{"compound": "ScNb(PO4)2(SO4)", "space_group": "No. 9", "method": "r²SCAN", "3p orbital population per S atom (occupied states)": 1.2, "normalized first moment of the occupied S 3p projected density of states about the VBM [eV]": -6.86, "2p orbital population per O atom (occupied states)": 4.9, "normalized first moment of the occupied O 2p projected density of states about the VBM [eV]": -3.12}
{"compound": "V8Ga", "space_group": "No. 139", "method": "r²SCAN", "gallium electric field gradient (V_zz) [×10²¹ V/m²]": 3.03, "Ga quadrupolar asymmetry parameter η_Q": 0.25, "size of the Ga NMR quadrupolar coupling C_Q [MHz]": 12.5, "highest-frequency Ga NQR line [MHz]": 6.33}
{"compound": "Bi2Se2S", "space_group": "No. 62", "method": "r2SCAN shifted to the HSE06 gap + SOC", "calculated optical absorption onset relative to E_g [eV]": 0.09, "E_onset (direct absorption, α = 10/μm) [eV]": 1.55, "absorption coefficient at 589 nm from direct transitions [per μm]": 37, "η_max of an ideal 0.5 μm thick solar cell (direct transitions only) [%]": 28.7}
{"compound": "Cs2PbZn2Se4", "space_group": "C2/m", "method": "r2SCAN+rVV10", "average Cs Bader charge [e]": 0.78, "average Pb Bader charge [e]": 0.96, "average Zn Bader charge [e]": 0.79, "average Se Bader charge [e]": -1.02}